CdInSbTe in No. 160 was studied in Boltzmann equation in r²SCAN, where its proportion of κ_L due to wave-like phonon tunnelling at 300 K (Boltzmann equation, r2SCAN) equals 0.86 %, its ratio of κ_L in the most conductive direction to that in the least conductive at 300 K (Boltzmann transport, r²SCAN) equals 1.05, its r2SCAN phonon thermal conductivity κ_ph in the direction of poorest heat conduction at 300 K equals 5.80 W/mK, its average phonon linewidth-to-frequency ratio at 300 K from the Boltzmann transport equation with r2SCAN equals 1.59 % and its direction-averaged lattice contribution to the thermal conductivity at 300 K from Boltzmann transport theory at the r2SCAN level equals 5.98 W/mK.
Within Boltzmann equation in r²SCAN, xenotime-type scandium arsenate is found to have a proportion of κ_L due to wave-like phonon tunnelling at 300 K (Boltzmann equation, r2SCAN) of 4.85 %, a ratio of κ_L in the most conductive direction to that in the least conductive at 300 K (Boltzmann transport, r²SCAN) of 1.24, a lattice thermal conductivity along the least conductive direction at 300 K (BTE, r2SCAN) of 9.48 W/mK, an average phonon linewidth-to-frequency ratio at 300 K from the Boltzmann transport equation with r2SCAN of 1.65 %, a direction-averaged lattice contribution to the thermal conductivity at 300 K from Boltzmann transport theory at the r2SCAN level of 10.25 W/mK and a direction-averaged κ_L (r2SCAN, 300 K, 20 nm grains) of 5.01 W/mK.
Within Boltzmann equation in r²SCAN+rVV10, MgZn3O4 in Cm is found to have a proportion of κ_L due to wave-like phonon tunnelling at 300 K (Boltzmann equation, r2SCAN) of 0.63 %, a ratio of κ_L in the most conductive direction to that in the least conductive at 300 K (Boltzmann transport, r²SCAN) of 1.23, a lattice thermal conductivity along the least conductive direction at 300 K (BTE, r2SCAN) of 25.61 W/mK, an average phonon linewidth-to-frequency ratio at 300 K from the Boltzmann transport equation with r2SCAN of 0.88 % and a direction-averaged lattice contribution to the thermal conductivity at 300 K from Boltzmann transport theory at the r2SCAN level of 27.87 W/mK.
AgIn₃As₂Te₂ in No. 115 was studied in Boltzmann equation in r²SCAN+rVV10, where its proportion of κ_L due to wave-like phonon tunnelling at 300 K (Boltzmann equation, r2SCAN) equals 4.00 % and its average frequency-normalised phonon broadening at 300 K from r2SCAN including dispersion interactions equals 3.5 %.
zinc-blende Ge₀.₅Si₀.₅ was studied in Boltzmann equation in r²SCAN+rVV10, where its proportion of κ_L due to wave-like phonon tunnelling at 300 K (Boltzmann equation, r2SCAN) equals 0.23 %, its ratio of κ_L in the most conductive direction to that in the least conductive at 300 K (Boltzmann transport, r²SCAN) equals 1.00, its lattice thermal conductivity along the least conductive direction at 300 K (BTE, r2SCAN) equals 136.73 W/mK, its average phonon linewidth-to-frequency ratio at 300 K from the Boltzmann transport equation with r2SCAN equals 0.16 % and its direction-averaged lattice contribution to the thermal conductivity at 300 K from Boltzmann transport theory at the r2SCAN level equals 136.73 W/mK.
Within Boltzmann equation in r²SCAN, chalcopyrite lithium aluminum telluride is found to have a proportion of κ_L due to wave-like phonon tunnelling at 300 K (Boltzmann equation, r2SCAN) of 1.29 %, a lattice thermal conductivity anisotropy κ_max/κ_min at 300 K (r2SCAN) of 1.34, a r2SCAN phonon thermal conductivity κ_ph in the direction of poorest heat conduction at 300 K of 6.45 W/mK, a mean phonon Γ/ω (r2SCAN, 300 K) of 1.1 % and a direction-averaged lattice contribution to the thermal conductivity at 300 K from Boltzmann transport theory at the r2SCAN level of 7.18 W/mK.
Within Boltzmann equation in r²SCAN, SrGa₂(SeO₃)₄ in No. 2 is found to have a proportion of κ_L due to wave-like phonon tunnelling at 300 K (Boltzmann equation, r2SCAN) of 17.58 %, a ratio of κ_L in the most conductive direction to that in the least conductive at 300 K (Boltzmann transport, r²SCAN) of 1.56, a r2SCAN phonon thermal conductivity κ_ph in the direction of poorest heat conduction at 300 K of 1.99 W/mK, an average phonon linewidth-to-frequency ratio at 300 K from the Boltzmann transport equation with r2SCAN of 2.47 % and a direction-averaged lattice contribution to the thermal conductivity at 300 K from Boltzmann transport theory at the r2SCAN level of 2.44 W/mK.
Na₂PdC₂ in No. 164 was studied in Boltzmann equation in r²SCAN, where its proportion of κ_L due to wave-like phonon tunnelling at 300 K (Boltzmann equation, r2SCAN) equals 4.91 %, its lattice thermal conductivity anisotropy κ_max/κ_min at 300 K (r2SCAN) equals 6.7, its r2SCAN phonon thermal conductivity κ_ph in the direction of poorest heat conduction at 300 K equals 1.97 W/mK, its mean phonon Γ/ω (r2SCAN, 300 K) equals 4.5 % and its direction-averaged lattice contribution to the thermal conductivity at 300 K from Boltzmann transport theory at the r2SCAN level equals 5.71 W/mK.